Calculated properties

* ZnZr₃Hf₂ (P4/mmm, No. 123): r²SCAN reflectance dip wavelength 440 nm, reflectance R(λ_dip) 46 %
* CrCl3·6H2O (C2/c): r2SCAN+U+rVV10 elastic constant C11 40.6 GPa, elastic constant C12 21.4 GPa, elastic constant C13 19.9 GPa, elastic constant C22 25.3 GPa, elastic constant C23 13.6 GPa, elastic constant C33 41.3 GPa
* Ag₂SbBS₄ (Pmn2₁, No. 31): r²SCAN number of 4d electrons per silver atom in filled states 9.8, occupied Ag 4d band centre relative to the VBM -3.22 eV, number of 5s electrons per antimony atom in filled states 1.8, occupied Sb 5s band centre relative to the VBM -8.64 eV, number of 5p electrons per antimony atom in filled states 2.4, number of 2p electrons per boron atom in filled states 2.3
* Cs3SrSn2Br9 (P-3m1): r2SCAN+rVV10 m_h (∥ ab) 0.47 m₀, c-axis hole effective mass 0.42 m₀